Computed values

1. amorphous In-Ga oxide (In:Ga = 1:1), O atom (bonded to 2 In and 1 Ga; 3.47 Å from the defect) at interstitial H (charge -1; as H on metal; nearest metals Ga at 1.5 Å, In at 1.9 Å, In at 3.1 Å, Ga at 3.2 Å and Ga at 3.2 Å): DFT-r2SCAN (remark: not checked against measurements; a learned potential made the glass; usually not the lowest form at this charge; without the cell's charged background, about 0.2 eV higher per unit of positive charge; with the core hole its sign may differ) initial-state O 1s binding-energy shift (relative to its element's mean in the defect-free film) -0.64 eV, initial-state O 1s binding-energy shift (relative to the same atom without the defect) -0.17 eV
2. bare Co(0001), ordered monolayer of the carboxylic acid C3H6O2 (R-COOH → RCOO* + ½ H2, R = ethyl), 5.44 molecules per nm², 2 per cell: rev-vdW-DF2 mean number of bonds to the surface 2 per molecule, mean bond length from the molecule's O to the surface's Co 1.98 Å
3. gaseous CoS, name: cobalt monosulfide: B2GP-PLYP-D3(BJ)//ωB97X-D3(BJ) (remark: the doublet is spin-contaminated, so the true gap may differ much) electronic energy of the doublet relative to the quartet 0.13 eV
4. dissociation of InCl3(AsH3) into InCl2(AsH3) and Cl in the gas phase: PBE0-D3(BJ)//ωB97X-D3(BJ) (remark: not checked against measurements) bond dissociation energy at 0 K 3.82 eV
5. m-HfO2, Ca_{Hf}–N_{O} pair, charge +2, at a 3-fold site of O, C1 symmetry, atom: the defect's N, with 2 O, 2 Hf and 1 Ca as neighbours: DFT-r2SCAN single-atom (Einstein) wavenumber (stiffest axis, with all other atoms held) 867 cm-1, single-atom (Einstein) wavenumber (middle axis, with all other atoms held) 700 cm-1, single-atom (Einstein) wavenumber (softest axis, with all other atoms held) 347 cm-1
6. a 3-layer stack of H-MoTe2 in AbA BcB CbC stacking, sites lettered from the bottom, anions in capitals: rev-vdW-DF2 (remark: not checked against measurements) mean electrostatic potential at layer 2's atoms minus layer 1's (from the bottom) -45.4 mV, mean electrostatic potential at layer 3's atoms minus layer 2's (from the bottom) -11.3 mV
7. t-HfO2 (space group P42/nmc) co-doped with 3.12% La and 3.12% Sc on cation sites plus 1.56% compensating V_O per O site, stress-free, one quasi-random Hf30LaScO63 cell: DFT-PBEsol (remark: not checked against measurements; the tetragonal cell is distorted, and is tetragonal only on average) shortest edge of the pseudocubic cell 5.079 Å, middle edge of the pseudocubic cell 5.082 Å, longest edge of the pseudocubic cell 5.151 Å
8. Ga2Y in P6/mmm, hexagonal, r2SCAN structure: r2SCAN + SOC + Boltzmann transport with a constant relaxation time (remark: the same calculation in r2SCAN missed its lab check on Hall coefficients for a constant mean free path; the lattice has imaginary phonons at 295 K in one or more functionals) ordinary weak-field Hall coefficient at 295 K (negative if electron-like) (field along a) 1.85 ×10⁻¹⁰ m³/C, ordinary weak-field Hall coefficient at 295 K (negative if electron-like) (field along c) 3.36 ×10⁻¹⁰ m³/C, ordinary weak-field Hall coefficient at 295 K (negative if electron-like) (averaged over directions) 2.35 ×10⁻¹⁰ m³/C
9. SiO2/Si(001) (model 3), Si atom (bonded to 1 O at 1.64 Å and 3 Si at 2.32 to 2.34 Å; 2.4 Å into the Si from the interface) in a stack: r2SCAN ΔSCF on HSE06 geometries (remark: atoms' shifts narrowly missed their lab check; one small model of the interface; the frozen core made Si's shifts 12% too large in test molecules) core-level Si 2p binding-energy shift (relative to the mean line inside the Si) 0.53 eV
10. sigma-3 asymmetric tilt grain boundary (22-1)/(001) with tilt axis [1-10] in fcc Rh: LAK + Landauer transport (remark: the same calculation in r2SCAN missed its lab check) specific resistance 0.326 fΩ m², mean electron reflection probability (incident from the (22-1) grain) 41.7 %, mean electron reflection probability (incident from the (001) grain) 44.8 %, Landauer conductance per area 1.327 ×10¹⁵ S/m²
11. isolated system of one neutral neon atom and one neutral lead atom, lowest electronic state found, relative to the separate atoms: scalar-relativistic Hartree-Fock (remark: not checked against measurements) interaction energy (0.25 Å apart) 7903.3 eV, interaction energy (0.3 Å apart) 5088.9 eV, interaction energy (0.35 Å apart) 3442.9 eV, interaction energy (0.4 Å apart) 2420.1 eV, interaction energy (0.45 Å apart) 1744.3 eV, interaction energy (0.5 Å apart) 1277.3 eV
12. Si(100)-(2×1), with one NH2 and one H on each dimer, and every NH2 on the same side of the row, gain peak (mostly the antisymmetric N-H stretch of weakly hydrogen-bonded NH2 bonded to Si) in the infrared difference spectrum (after less before, reacting groups only, field normal to the surface, 20 cm-1 line width) of the step N-H* + SiMe3(NMe2) → N-SiMe3* + HNMe2, 1.2 nm² cell: r2SCAN+rVV10 (remark: the product may have lower forms) harmonic wavenumber 3576 cm-1
13. gas-phase reaction GeH3(NEtMe) → GeH2 + HNEtMe: PBE0-D3(BJ) (remark: not checked against measurements) reaction enthalpy at 298 K 149.5 kJ/mol, reaction entropy at 298 K and 1 bar 158 J/(mol K)
14. atomic F adsorbed on Al/Rh-terminated RhAl(110): r2SCAN+rVV10//rev-vdW-DF2 (remark: the same calculation in rev-vdW-DF2 missed its lab check) adsorption energy (negative if bound) -4.56 eV, formation energy (against HF(g) and H2(g)) -0.88 eV
15. gas-phase reaction WCl5(SMe2) → WCl5 + Me2S: a collision-limit estimate on PBE0-D3(BJ) (remark: not checked against measurements; spin-orbit coupling is treated only roughly) log10 of an upper bound on the high-pressure rate constant in s⁻¹ (200 °C) 7.7, log10 of an upper bound on the high-pressure rate constant in s⁻¹ (300 °C) 9.5, log10 of an upper bound on the high-pressure rate constant in s⁻¹ (400 °C) 10.8
16. the gas-phase reaction Zn(OMe)2 + H2S → Zn(OMe)(SH) + MeOH: transition-state theory on r2SCAN-D4//PBE0-D3(BJ) (remark: not checked against measurements; the reactants first form a complex; the barrier from the reactants' complex may be much higher) log10 of the rate per molecule in s⁻¹ under 100 Pa of the co-reactant (200 °C) 6.3, log10 of the rate per molecule in s⁻¹ under 100 Pa of the co-reactant (300 °C) 5.7, log10 of the rate per molecule in s⁻¹ under 100 Pa of the co-reactant (400 °C) 5.3
17. a-In-Zn-O (cation ratio In:Zn = 1:1), O atom (bonded to 1 In and 3 Zn at 1.94 to 2.29 Å), defect-free, quenched sample 1: HSE06 on r2SCAN geometries (remark: such values missed their lab check; a learned potential made the glass) quadrupole coupling C_Q of ¹⁷O -2.22 MHz
18. α-cristobalite SiO2 cut along the (101) plane and hydroxylated to 4.9 Q³ Si–OH groups per nm², etch step (*O)SiF3 + PF5(g) → *OPF4 + SiF4(g) (PF5 breaking the last Si-O back bond; once the site has reacted with 2 HF), 1.63 nm² cell: RPBE//r2SCAN+rVV10 (remark: not checked against measurements) adsorption energy before reaction (negative if bound) 0.22 eV, reaction energy (from the separated reactants to the separated products) -0.08 eV, reaction energy (from the separated reactants to the adsorbed products, before desorption) 0.12 eV, desorption energy of the gaseous product -0.20 eV
19. gas-phase dissociative electron attachment e⁻ + SiMe2Br2 → SiMeBr2 + CH3⁻: PBE0-D3(BJ)//ωB97X-D3(BJ) (remark: not checked against measurements) thermochemical threshold energy at 0 K 3.82 eV
20. vapor-phase oxidative addition (OA) step Ni(CO)3 + HI → NiHI(CO)3: ωB97X-D3(BJ) (remark: the path may end in a higher isomer of the product) reaction entropy at 298 K and 1 bar -143.5 J/(mol K), zero-point contribution to the reaction enthalpy 9.0 kJ/mol
21. Mo self-diffusion in bulk bcc Mo: RPBE (remark: the same calculation in r2SCAN missed its lab check) formation energy of the Mo vacancy 2.76 eV, formation energy of the Mo self-interstitial 7.41 eV
22. the transition state of the gas-phase ligand exchange TaF5 + BCl3 → TaClF4 + BCl2F, singlet path, step 2 of 2: ωB97X-D3(BJ) B-F distance (bond that the reaction forms) 1.45 Å, B-F Mayer bond order (bond that the reaction forms) 0.80
23. gas-phase reaction Ir(acac)3 → Ir(acac)2(CH3) + CH3C(O)CHCO, acac: acetylacetonate: transition-state theory on ωB97M(2)//PBE0-D3(BJ) with Lindemann falloff (remark: the same calculation in ωB97M-V missed its lab check on main-group rates; a bond opens before this saddle, over an unknown barrier) log10 of an upper bound on the rate constant in s⁻¹ (300 °C, in 100 Pa of N2) -19.3
24. polar o-ZrO2 with 12.5% of the cations replaced by Tm and 3.12% of the O sites left vacant as compensation, stress-free, one quasi-random Zr28Tm4O62 cell, single domain, axis 1 the long one and 3 along the polarization as counted from fluorite: r2SCAN+rVV10 (remark: not checked against measurements; functionals disagree widely) piezoelectric constant d33 -0.8 pm/V, piezoelectric constant d33,f of a clamped film (along c) -1.26 pm/V